Calculations on Ge substituting for Al (next to 3 Al) in La2Al3In [Pmm2] (1 in 12) with DFT-PBE yield a density of states N(E) averaged over approximately E_F ± 0.4 eV of 0.621 states/eV per atom.

With PET-OMat-S+D3(BJ) (machine-learned potential), we obtain for Sn_In in InGaO₃ [R32] (1 of 8 replaced) an energy of substitution of 0.2 eV.

Calculations on V_N⁰ (next to 3 Al and 1 Ga) in GaAlN₂ [P3m1] (supercell size: 36 atoms, reference: pure elements) with DFT-PBEsol yield a ΔE_f of 5.5 eV.

With PBEsol+U, we obtain for the (0 0 1) surface of NaMnF₄ [P2₁/c] (5.6-Å-thick slab) a net magnetization of 0.7 Bohr magnetons per atom.

With PET-OMat-S (machine-learned potential), we obtain for a neutral Zr-on-Ta antisite (site 3 of 3) in Zr2Ta5C7 [C2/m] (28-atom cell, from the pure elements) a ΔE_f of -0.6 eV.

With SevenNet-0 (machine-learned potential), we obtain for the (1 1 0) surface of CsBrF [I4/mmm] (6.1-Å-thick slab) a specific surface energy of 0.1 J/m^2.

With PET-OMAD-S+D3(BJ) (machine-learned potential), we obtain for Ag₂BrCl [P4/mmm] an E_mix (ref. AgCl and AgBr, both Fm3̄m) of 6.403 meV/atom.

With MACE-MPA-0 (machine-learned potential), we obtain for VMoPt₄ [C2/m] a B_0 of 268 GPa.